gaseous AlMe2(OAc) by PBE0-D3(BJ) => total dipole moment 2.21 D, energy of the highest-lying occupied molecular orbital -7.49 eV, calculated frontier orbital energy gap 7.00 eV, zero point energy 324.1 kJ/mol, standard-state entropy at 298 K 412 J/(mol K), harmonic wavenumber of the strongest infrared band 1549 cm⁻¹
clean NiAl(110), surface Al atom (bonded to 6 Ni and 3 Al, and to F of the adsorbate; 0.2 Å above the adsorbate-free surface's top heavy atom; one of 4 alike) beside intact adsorbed WF6, coverage 1.08 per nm² by PBEsol ΔSCF on r2SCAN+rVV10 geometries (remark: its lab check passed, but had no case like this; partly dissociated, with a bond stretched by over 18%; may be in another magnetic state; at best metastable, as a reacted form is lower) => Al 2p3/2 binding energy shift relative to the substrate peak 0.48 eV
few-layer GaSe (3 layers, stacking order AbbA-BccB-CaaC), sites lettered from the bottom, anions in capitals by DFT (LDA) (remark: not checked against measurements) => ⟨φ⟩_2 − ⟨φ⟩_1 (layer averages of the electrostatic potential at the atoms, numbered from the lowest layer) -22.0 mV, ⟨φ⟩_3 − ⟨φ⟩_2 (layer averages of the electrostatic potential at the atoms, numbered from the lowest layer) -40.4 mV
reaction CHC* → CH* + C* on N-terminated ε-TaN(10-11) by optB88-vdW//rev-vdW-DF2 (remark: the same calculation in rev-vdW-DF2 missed its lab check) => activation barrier relative to the adsorbed reactant 2.35 eV
an isolated pair of neutral Zr and Ta atoms, lowest electronic state found, spin-unrestricted by scalar-relativistic r2SCAN => mean-square total spin ⟨S²⟩ at a distance of 1.4 Å 0.75, mean-square total spin ⟨S²⟩ at a distance of 1.5 Å 0.75, mean-square total spin ⟨S²⟩ at a distance of 1.6 Å 0.75, mean-square total spin ⟨S²⟩ at a distance of 1.8 Å 1.77, mean-square total spin ⟨S²⟩ at a distance of 2 Å 1.77
bare TiN(100), bis(dimethylamino)dimethylsilane adsorbed, 1.16 nm² cell by RPBE//r2SCAN+rVV10 (remark: not checked against measurements) => adsorption energy of the intact molecule, negative when bound 0.90 eV
C substituting for Si at the coincidence interface of tetragonal WSi2(110) with Si-terminated 3C-SiC(111), one solute atom per 0.71 nm², matched at 4:9 surface cells, rotated by 0.2°, SiC strained by -1.7% and -2.5% by RPBE (remark: the same calculation in r2SCAN missed its lab check; an idealized interface, with no sites tried inside the SiC; a lower, rearranged form isn't counted; includes a transfer of charge that parted faces wouldn't have) => Rice-Wang strengthening energy per solute atom (positive = strengthening, negative = embrittling), solute remaining on the SiC surface -0.49 eV
free-standing rutile (P42/mnm) TiO2(100) slab with 6 cation layers, 2×2 cell, with 5 H2O taken up on each face per 54 Å² cell by PBEsol on r2SCAN+rVV10 geometries (remark: not checked against measurements; these methods wrongly put other TiO2 phases below rutile) => E_rel (refs. bulk P42/mnm rutile and free H2O, 0 K) -163.3 meV per cation